Computed values

- titanium molybdenum carbide TiMoC2 (R3m, rhombohedral): PBEsol heat of formation -0.58 eV per atom